Simulation summary

## Ti2Co3Mg2 [R3m]
EAM (force field) results
remark: doubtful: it relaxed to a cell whose proportions differ from the given one's by over 8%
lowest optical phonon at the zone centre (negative if imaginary): 44.95 cm⁻¹

## Mn3SeO8 [P2]
SevenNet-l3i5 (machine-learned potential) results
remark: not the ground state
lowest optical phonon at the zone centre (negative if imaginary): 115.7 cm⁻¹

## Mg2SnTe4 [I-42m]
WC results
lowest optical phonon at the zone centre (negative if imaginary): 47.10 cm⁻¹

## Fe2PtCo3Ir2 [Pmmm]
MACE-MPA-0 (machine-learned potential) results
lowest optical phonon at the zone centre (negative if imaginary): 81.30 cm⁻¹

## Ag2MgSiTe4 [I-4]
PET-OMat-S (machine-learned potential) results
lowest optical phonon at the zone centre (negative if imaginary): 28.66 cm⁻¹

## Y2ErZn6Al6 [Fmmm]
PET-OMat-S (machine-learned potential) results
lowest optical phonon at the zone centre (negative if imaginary): 56.90 cm⁻¹

## Hf4ZrRh [P4/mmm]
PBEsol results
lowest optical phonon at the zone centre (negative if imaginary): 52.85 cm⁻¹
reflectance at 589 nm: 54.72 %
refractive index at 589 nm: 3.216
extinction coefficient at 589 nm: 3.261
refractive index at 193 nm: 1.326
extinction coefficient at 193 nm: 2.340

## TiMo8 [I4/mmm]
PET-OMat-S (machine-learned potential) results
lowest optical phonon at the zone centre (negative if imaginary): 140.4 cm⁻¹

## AlB2-type CrB2
MACE-MPA-0 (machine-learned potential) results
lowest optical phonon at the zone centre (negative if imaginary): 372.7 cm⁻¹

## Hf2NbGa2 [P4/mbm]
PET-OMat-S (machine-learned potential) results
lowest optical phonon at the zone centre (negative if imaginary): 63.33 cm⁻¹

## Au9Li2Cu [Cmmm]
PBEsol results
lowest optical phonon at the zone centre (negative if imaginary): 53.52 cm⁻¹

## Cu2NiSn [P4/mmm], -4.5% uniaxial strain along [110]
HSE06 results
lowest optical phonon at the zone centre (negative if imaginary): 113.2 cm⁻¹

## C16H6N4O4 [P21], at 3 GPa
HSE06+D3(BJ) results
remark: doubtful: the cell isn't fully relaxed
lowest optical phonon at the zone centre (negative if imaginary): 37.26 cm⁻¹

## Y3PdNiCuIn3 [P-6]
HSE06 results
lowest optical phonon at the zone centre (negative if imaginary): 84.80 cm⁻¹

## TaAu2 [Cmmm]
SevenNet-0 (machine-learned potential) results
lowest optical phonon at the zone centre (negative if imaginary): 38.35 cm⁻¹

## TaNb2W4Cu [R-3m]
MACE-MPA-0 (machine-learned potential) results
lowest optical phonon at the zone centre (negative if imaginary): 91.18 cm⁻¹

## FeRh4ZnPb2 [P4/mmm]
MACE-MPA-0 (machine-learned potential) results
lowest optical phonon at the zone centre (negative if imaginary): 72.24 cm⁻¹

## Pb6CdSe7 [I4/mmm]
GFN1-xTB (tight binding) results
lowest optical phonon at the zone centre (negative if imaginary): 14.37 cm⁻¹

## trigonal Se [P3121]
vdW-DF2 results
lowest optical phonon at the zone centre (negative if imaginary): 96.17 cm⁻¹

## FeCo4AgGa2 [P4/mmm]
MACE-MPA-0 (machine-learned potential) results
lowest optical phonon at the zone centre (negative if imaginary): 91.68 cm⁻¹

## SnPb2STe2 [Imm2]
PET-MAD-S 1.6 (machine-learned potential) results
lowest optical phonon at the zone centre (negative if imaginary): -78.05 cm⁻¹

## PdAl2F5 [P4/mmm]
SevenNet-l3i5 (machine-learned potential) results
lowest optical phonon at the zone centre (negative if imaginary): -270.6 cm⁻¹

## Mg2PtPd3 [Cmmm]
PBEsol results
lowest optical phonon at the zone centre (negative if imaginary): 104.4 cm⁻¹

## SbAlAs2 [P3m1]
LDA results
lowest optical phonon at the zone centre (negative if imaginary): 25.36 cm⁻¹